Simulation summary

formula, symmetry, case, method, remark, result
pristine TiN(100), -, "surface Ti atom (bonded to H and 5 N; level with the adsorbate-free surface's top heavy atom) beside the adsorbed product of the step H2O → OH* + H* (H2O dissociates at a bond to H), coverage 0.86 × 10¹⁴ cm⁻²", r²SCAN on r²SCAN+rVV10 geometries, the product may have lower forms, "atoms-in-molecules (AIM) charge on Ti in the ground state 1.88 e; Bader atomic charge q(Ti) in the core-hole final state, hole charge counted 1.50 e"
Ti_Mo in a-Mo2C, -, mean value over the sites sampled, r2SCAN meta-GGA, a learned potential made the glass, net Bader charge of Ti 1.32 e; volume of the Bader basin of Ti 9.5 Å3; magnetic moment of Ti 0 Bohr magnetons; nearest-neighbor distance of Ti 2.18 Å
"hydroxylated β-Ga2O3(010) (5.8 terminal OH/nm², 5.8 bridging OH/nm²)", -, "Ti atom (in Cl3Ti; bonded to 3 Cl, and to 3 O of the surface) of the adsorbed product of the step O-H* + TiCl4 → O-TiCl3* + HCl, coverage 0.73 × 10¹⁴ cm⁻²", r²SCAN on r²SCAN+rVV10 geometries, the product may have lower forms, atoms-in-molecules (AIM) charge on Ti in the ground state 2.20 e
Ti dissolved interstitially in amorphous silicon nitride SiN:H with 20% H, -, "charge +4 e, most stable site in each amorphous cell, cell-averaged", r2SCAN meta-GGA, the glass is a bond-switching model, net Bader charge of Ti 2.08 e; total spin magnetic moment 0.0 Bohr magnetons
"TiO2(001) (anatase, hydroxylated, terminal OH at 4.7 nm⁻²)", -, "surface Ti atom (bonded to 5 O, and to N of the adsorbate; 1.5 Å below the adsorbate-free surface's top heavy atom; one of 2 alike) beside intact adsorbed Hf(NMe2)4, coverage 0.78 × 10¹⁴ cm⁻²", r²SCAN on r²SCAN+rVV10 geometries, "the real surface's full reconstruction is left out; at best metastable, as a reacted form is lower", atoms-in-molecules (AIM) charge on Ti in the ground state 2.29 e; range of initial-state Ti 2p3/2 core-level shifts among like atoms (max − min) 0.19 eV
"MIM structure with a monoclinic ZrO2(010) dielectric, TiN(001) electrodes and 5.5 × 10¹⁴ cm⁻² of excess O", -, Ti atom (bonded to 3 O at 1.91 to 2.14 Å and 4 N at 2.07 to 2.58 Å; bonded to the added O; 0.4 Å outside the electrode's outer plane) at O on N's site (in the electrode's outer plane) in a stack, r2SCAN meta-GGA, one small model of the interface, titanium net charge from Bader partitioning of the ground-state density 2.13 e
Ti_i in amorphous In2O3, -, "charge state +4, averaged over cells", r2SCAN meta-GGA, a learned potential made the glass, "QTAIM charge of Ti at the transition state of migration 2.24 e; total spin moment at the transition state (TS) of the hop 0.0 Bohr magnetons; NN distance of Ti (migration transition state, TS) 1.83 Å; E_strain(TS) of the amorphous host, migration 8.02 eV"
orthorhombic Hf0.5Zr0.5O2 between TiN(111) electrodes with 5.6 more O per nm², -, Ti atom (bonded to 3 O at 2.04 to 2.20 Å and 3 N at 2.07 to 2.14 Å; bonded to the added O; in the electrode's outer plane that the polarization points away from) at interstitial O (1.5 Å into the orthorhombic Hf0.5Zr0.5O2 from the electrode's outer plane that the polarization points away from) in a stack, r2SCAN meta-GGA, one small model of the interface; the oxide has a head-to-head domain wall; includes a wider rearrangement of the stack; atoms move off their sites, titanium net charge from Bader partitioning of the ground-state density 1.85 e
β-Si3N4(0001) with 6.0 NH2 and 6.0 NH per nm², -, "Ti atom (in Cl3H5HfN3Ti; bonded to 2 N and 3 Cl, and to N of the surface) of the adsorbed product of the step Hf-N-H* + TiCl4 → Hf-N-TiCl3* + HCl (earlier: HfCl4 binds at N-H and loses Cl as HCl, then NH3 replaces the grafted group's Cl with NH2, releasing HCl (three times)), coverage 0.67 per nm²", r²SCAN on r²SCAN+rVV10 geometries, the product may have lower forms, atoms-in-molecules (AIM) charge on Ti in the ground state 2.08 e
AlIr, Pm-3m, "Ti_Ir at the (110) APB, R = 1/2[1-11], after in-plane sliding away from the ideal structure", r2SCAN meta-GGA, -, "Bader charge of Ti at the site nearest the fault plane 1.00 e; nearest-neighbour distance of Ti at the site closest to the fault plane 2.636 Å; Bader charge of Ti far from the fault 0.85 e; Ti nearest-neighbour distance far from the fault plane 2.622 Å; defect relaxation volume away from the fault, in the bulk-like region 3.6 Å3"
adsorbate-free Si(100) with buckled Si-Si dimers in a p(2×2) arrangement, -, "Ti atom (bonded to 4 I, and to Si of the surface) of intact adsorbed TiI4, coverage 0.85 × 10¹⁴ cm⁻²", r²SCAN on r²SCAN+rVV10 geometries, "at best metastable, as a reacted form is lower; less sure, as electrons probably drifted into a level that the hole pulls down", "Bader atomic charge q(Ti) in the core-hole final state, hole charge counted 1.17 e; Ti local spin moment in the core-ionized state 0.79 Bohr magnetons; adsorbate Bader electron gain in the core-hole state (overstates charge transfer) 0.75"